Simulation summary

freestanding ZrO2 membrane with (100) faces and 8 cation layers, derived from the tetragonal P42/nmc polymorph, 3.6 × 3.6 × 5.2 Å cell setting, bare surfaces, lateral lattice parameters relaxed, areas from the unrelaxed slab; r2SCAN+rVV10 (remark: not checked against measurements; the film left that phase as it relaxed, and what it became depends on the search); mean bond length of O bound to 3 cations (at the surface): 2.14 Å; mean Bader charge of O bound to 3 cations (at the surface): -1.32 e
freestanding Hf0.5Zr0.5O2 membrane with (110) faces and 8 cation layers, derived from the polar oIII polymorph (Pca2_1), Ps along c, interleaved Hf and Zr atomic layers, double-sided H2O adsorption, 3 per side per 37 Å² cell; r2SCAN+rVV10 (remark: not checked against measurements); mean bond length of O bound to 3 cations (at the surface): 2.09 Å; mean Bader charge of O bound to 3 cations (at the surface): -1.31 e; mean bond length of OH bound to 1 cation (at the surface): 2.10 Å; mean Bader charge of OH bound to 1 cation (at the surface): -0.69 e; mean bond length of OH bound to 2 cations (at the surface): 2.17 Å; mean Bader charge of OH bound to 2 cations (at the surface): -0.69 e